Eu3 Li1 N2 (R$\bar{3}$m) by r2SCAN => net spin moment 3.45 μB per atom
H6 Li3 Pt1 (P$\bar{3}$m1) by r2SCAN => net spin moment 0.00 μB per atom
Fe5 O9 Rb2 (P$\bar{3}$m1) by r²SCAN+U => net spin moment 0.00 μB per atom
Pr3CBr5 (P-1) by r²SCAN+rVV10 (remark: 4f moments left out) => net spin moment 0.00 μB per atom
Eu1 P1 S3 (P2$_{1}$/c) by PBE => net spin moment 1.40 μB per atom
Nb1 W9 (P4/mmm) by r2SCAN => net spin moment 0.00 μB per atom
As1 Be1 Lu3 S6 Si1 (P6$_{3}$) by r²SCANh => net spin moment 0.00 μB per atom
fluorite-type CoF$_{2}$ by r²SCAN+rVV10 => net spin moment 0.00 μB per atom
Cs1 Ni1 Se2 Ta1 Te1 (Cmcm) by r²SCAN+rVV10 => net spin moment 0.00 μB per atom
Cr2VO6 (P42/mnm) by r²SCAN+U => net spin moment 0.56 μB per atom
Cu3 Fe1 Mn1 S4 (F$\bar{4}$3m) by r2SCAN => net spin moment 0.00 μB per atom
YCoGa4 (Cmcm) by r2SCAN => net spin moment 0.00 μB per atom
Rh3 Sm7 (P6$_{3}$mc) by r2SCAN (remark: 4f moments left out; the magnetic order is undecided) => net spin moment 0.05 μB per atom
Au2O(CO3) (P-1) by r²SCAN+rVV10 => net spin moment 0.00 μB per atom
Eu1 O4 S1 (I$\bar{4}$2m) by r²SCAN+rVV10 => net spin moment 1.17 μB per atom
Ba3 Ga5 Si1 (P$\bar{6}$m2) by r2SCAN => net spin moment 0.00 μB per atom